HSE06 run on α-Al2O3 (space group R-3c), Ga on Al's site next to Y on Al's site, charge -1, spin 1/2, about C1 symmetry, nucleus: O with 3 Al at 1.82 to 2.01 Å, 2.27 Å from the atom with the most spin (remark: this charge is never the stable one) finished: isotropic hyperfine parameter a for ¹⁷O = -78.9 MHz, ¹⁷O dipolar hyperfine coupling T (A∥ = a_iso + 2T) = -8.57 MHz, e²qQ/h for ¹⁷O = 2.20 MHz, η_Q = 0.74, ∫(ρ↑ − ρ↓) dV over the atom's Voronoi cell = 0.063 electrons, l = 0 projected spin population in the atom's PAW sphere = 0.009 electrons